Calculated properties

Crystal	Symmetry	Theory	Result	experiment
HgSiN$_2$	Pna2$_1$, no. 33	DFT (r2SCAN)	total magnetic moment per atom 0.00 μ_B/atom	-
P$_2$TeO$_4$F$_6$	Fdd2, no. 43	DFT (r2SCAN)	cell volume per atom 16.9 Å³ per atom	-
NH4FeCl3	Cm	DFT (r2SCAN)	crystal density 2.35 g/cm³; energy relative to the most stable decomposition products 6 meV per atom; energy of cohesion 3.34 eV/atom	-
HfSn2O6	P42/mnm	hybrid DFT (HSE06)	calculated electronic band gap 4.15 eV	-
Zn2Fe3O6	C2/m	r2SCAN+U	calculated electronic band gap 1.16 eV	-
Mn$_2$CoAsN	I4/mcm, no. 140	DFT (r2SCAN)	total magnetic moment per atom 0.00 μ_B/atom	-
HfZr$_2$O$_6$	C2/c, no. 15	DD-r2SCANH with spin-orbit coupling	DD-r²SCANH E$_g$(min. direct) − E$_g$(fundamental) 0.08 eV	-
Ta$_5$Ga$_3$C	P6$_3$/mcm, no. 193	DFT (r2SCAN)	heat of formation -0.47 eV/atom	-
Ce$_2$Mn$_2$Zn$_{15}$	R$\bar{3}$m, no. 166	DFT (r2SCAN)	cell volume per atom 16.2 Å³ per atom	-
Cu(NO3)2	C2/c	DFT (PBEsol)	heat of formation -0.43 eV/atom	Cu(NO3)2 (phase not stated): formation enthalpy = -302.9 kJ/mol (298 K)
Na$_4$NiO$_4$	P$\bar{1}$, no. 2	DFT (r2SCAN)	saturation magnetisation μ_0M_s 0.00 T; energy gain of the FM state over the most stable alternative spin configuration -11 meV per magnetic atom	-
Ni$_3$Se$_2$S	P6$_3$/mmc, no. 194	r2SCAN linear response	width of the magnon spectrum calculated by linear response 348 meV; linear-response Curie–Weiss temperature Θ$_{CW}$ -538 K; spin-wave velocity (linear response) 104.3 km s⁻¹	-